First-principles data

## hexagonal GeC [P6$_3$/mmc, No. 194], starting from the NiAs-type structure
PET-MAD-S 1.6 (machine-learned potential) results
remark: doubtful: it includes the strain energy of another functional's geometry
formation energy per atom: 1.41 eV atom⁻¹

## FePtPdNi [Pmmm]
PBEsol results
V/N: 13.0 Å3/atom

## monoclinic PtPdI$_4$ [Pc, No. 7]
PBEsol results
transverse sound velocity v$_t$ of the polycrystalline aggregate: 1.180 km s⁻¹
elastic-constant Debye temperature T$_D$: 122.9 K

## monoclinic TeMo$_3$O$_{12}$ [Pm, No. 6]
LDA results
remark: doubtful: it includes the strain energy of another functional's geometry
formation energy per atom: -1.81 eV atom⁻¹

## orthorhombic Ru$_2$Ba$_2$N$_3$F$_3$ [Fmm2, No. 42], uniaxial [100] strain of -1.6%
PBE results
cell length a: 7.632 Å
lattice parameter b: 14.10 Å
length of lattice vector c: 7.255 Å
mass density: 4.898 g/cc
mean nearest-neighbour (NN) spacing: 2.230 Å
smallest first-neighbour distance of ruthenium: 1.740 Å

## Hg5S3Se2 [I-4m2]
r2SCAN results
G$_H$: 13.93 GPa
VRH-averaged elastic modulus E: 38.53 GPa
elastic stiffness constant C$_{11}$: 79.92 GPa
elastic stiffness constant C$_{12}$: 35.69 GPa
elastic stiffness constant C$_{13}$: 49.96 GPa
elastic stiffness constant C$_{33}$: 63.70 GPa

## WCu$_2$S$_2$Se$_2$, atomically thin sheet, -1.6% in-plane biaxial strain
PBE results
mean nearest-neighbour (NN) spacing: 2.299 Å
thickness d from the bottommost to the topmost atom: 2.759 Å
smallest first-neighbour distance of selenium: 2.381 Å
d$_{max}$ from Se to its first coordination shell: 2.446 Å

## MoWTe$_4$, atomically thin sheet, +1.6% in-plane biaxial strain
GLLB-SC results
remark: doubtful: the k-points may have missed a band edge, or a crossing of bands
theoretical minimum direct energy gap: 1.266 eV